Calculated properties

Within DFT-PBEsol, V5InC2 (space group Immm) is found to have a density of states within about 0.2 eV of the Fermi level of 0.628 states/eV per atom, a shear modulus (Hill average) of 105.0 GPa, a Young's modulus (Hill average) of 271.3 GPa, a Poisson's ratio (Hill average) of 0.292, a longitudinal speed of sound in a polycrystal of 7.177 km/s and a transverse speed of sound in a polycrystal of 3.891 km/s.
Fe2PtMnNi4 (space group P4/mmm) was studied in PBEsol+SOC, where its density of states within about 0.2 eV of the Fermi level equals 1.034 states/eV per atom, its largest spin moment on one atom equals 2.885 μB and its largest orbital moment on one atom, in size equals 0.076 μB.
Within BEEF-vdW, NiV₂MoO₆ (space group R3, rhombohedral) (remark: not the ground state) is found to have a density of states within about 0.2 eV of the Fermi level of 0.682 states/eV per atom, a spin polarisation near the Fermi level of 23.44 % and a largest spin moment on one atom of 1.283 μB.
Within hybrid DFT (HSE06), L12 ZrIr₃ is found to have a density of states within about 0.2 eV of the Fermi level of 0.429 states/eV per atom and a mean Fermi velocity of 7.141 10⁵ m/s.
Within LAK, Ni₄Cu₃Zn (space group I4/mmm, tetragonal) (-2.4% biaxial strain parallel to (100)) (remark: doubtful: the average over energy may be far from the value at the Fermi level itself, and can even change the other way) is found to have a density of states within about 0.2 eV of the Fermi level of 1.090 states/eV per atom.
Ti₄CoCu (space group P4/mmm, tetragonal) (biaxially strained by +1% in the (110) plane, cell otherwise fixed) was studied in SCAN+rVV10, where its density of states within about 0.2 eV of the Fermi level equals 0.607 states/eV per atom, its spin polarisation near the Fermi level equals -0.19 % and its largest spin moment on one atom equals 1.173 μB.
Within r²SCAN+SOC, Sc4SnSe3 (space group Cmmm) is found to have a density of states within about 0.2 eV of the Fermi level of 0.452 states/eV per atom.
Within WC, MgAuBi (space group P63/mmc) is found to have a density of states within about 0.2 eV of the Fermi level of 0.450 states/eV per atom.
Within r²SCAN+D3(BJ), PNO₂H₆ (space group C2/m, monoclinic) is found to have a density of states within about 0.2 eV of the Fermi level of 0.528 states/eV per atom.
NbRh₂Al₆ (space group Fmmm, orthorhombic) was studied in DFT-PBEsol, where its density of states within about 0.2 eV of the Fermi level equals 0.565 states/eV per atom.
Within vdW-DF2, CdSn₂Te₃ (space group I4/mmm, tetragonal) is found to have a density of states within about 0.2 eV of the Fermi level of 0.205 states/eV per atom.
Hf₂Fe₃Ni₄ (space group C2/m, monoclinic) was studied in optPBE-vdW, where its density of states within about 0.2 eV of the Fermi level equals 1.026 states/eV per atom, its spin polarisation near the Fermi level equals -12.64 % and its largest spin moment on one atom equals 1.430 μB.
Within hybrid DFT (HSE06), FeCo₂Rh (space group I4̄m2, tetragonal) (at the lattice parameters of FeIr₂Rh) is found to have a density of states within about 0.2 eV of the Fermi level of 0.394 states/eV per atom, a spin polarisation near the Fermi level of -45.26 % and a largest spin moment on one atom of 3.499 μB.
BaPdIrSi₂ (space group I4̄m2, tetragonal) was studied in DFT (LDA), where its density of states within about 0.2 eV of the Fermi level equals 0.585 states/eV per atom.
Within r²SCAN+D3(BJ), PbGe₃C₂ (space group P3m1, trigonal) (-0.75% biaxial strain parallel to (112̄0)) is found to have a density of states within about 0.2 eV of the Fermi level of 0.102 states/eV per atom.
Within DFT-PBEsol, L12 NbCo₃ (space group Pm3̄m, cubic) (uniaxial [001] strain of +1.6%) is found to have a density of states within about 0.2 eV of the Fermi level of 0.959 states/eV per atom, a mean Fermi velocity of 2.662 10⁵ m/s, an energy relative to the unstrained cell of 2.563 meV/atom and a uniaxial stress, positive in tension of 4.442 GPa.
Zr₃Rh (space group Pm3̄n, cubic) was studied in DFT (r2SCAN), where its density of states within about 0.2 eV of the Fermi level equals 1.261 states/eV per atom, its elastic constant C11 equals 152.8 GPa, its elastic constant C12 equals 115.0 GPa and its elastic constant C44 equals -39.57 GPa.
Within r²SCAN+SOC, Co₇Sn (space group Fm3̄m, cubic) (remark: doubtful) is found to have a density of states within about 0.2 eV of the Fermi level of 0.645 states/eV per atom.
MgNi2O3 (space group Cmmm) was studied in DFT (r2SCAN), where its density of states within about 0.2 eV of the Fermi level equals 0.426 states/eV per atom, its spin polarisation near the Fermi level equals -39.18 % and its largest spin moment on one atom equals 0.634 μB.
Within rSCAN, Hf6NiGa2 (space group P-62m) is found to have a density of states within about 0.2 eV of the Fermi level of 0.941 states/eV per atom.
Within rMS-RPBEl, W₂CrMo (space group P4/mmm, tetragonal) is found to have a density of states within about 0.2 eV of the Fermi level of 0.492 states/eV per atom and a mean Fermi velocity of 5.407 10⁵ m/s.
Within DFT (r2SCAN), Nb₄W₅ (space group I4/mmm, tetragonal) (uniaxial [110] strain of +2.4%) is found to have a density of states within about 0.2 eV of the Fermi level of 0.567 states/eV per atom, an energy relative to the unstrained cell of 5.686 meV/atom and a uniaxial stress, positive in tension of 4.748 GPa.
Sn3Te (space group P4/mmm) was studied in r²SCAN+rVV10 (remark: doubtful), where its density of states within about 0.2 eV of the Fermi level equals 0.446 states/eV per atom and its mean Fermi velocity equals 8.151 10⁵ m/s.
Within hybrid DFT (HSE06), Sc₂O (space group I4₁/amd, tetragonal) is found to have a density of states within about 0.2 eV of the Fermi level of 0.273 states/eV per atom.